{"compound": "gaseous [IrCl(PF3)2]2", "method": "PBE0-D3(BJ)", "dipole moment [D]": 0.36}
{"compound": "gaseous MoH2(CH3O)(EtCp)", "method": "ωB97X-D3(BJ)", "dipole moment [D]": 1.22}
{"compound": "gaseous Ru(C2H5)Cl2I(CO)2", "method": "ωB97X-D3(BJ)", "remark": "a species has a lower, rearranged form", "dipole moment [D]": 5.22}
{"compound": "gaseous Zr(C8H14NO2)2(NEt2)2 (C8H14NO2 has SMILES COCCN=C(C)C=C(C)[O-])", "system": "derived from the crystal (space group P21/c, 4 formula units per primitive cell)", "method": "rev-vdW-DF2", "dipole moment [D]": 2.59, "mean Zr-O bond length [Å]": 2.094, "mean Zr-N bond length [Å]": 2.248}